First-principles data

Formula, Symmetry, Method, Formation energy referenced to the I-42m phases of Tl2HgSiTe4 and Tl2CdSiTe4 [meV per atom]
ordered Tl2Cd0.5Hg0.5SiTe4, #111, hybrid DFT (HSE06), 0.046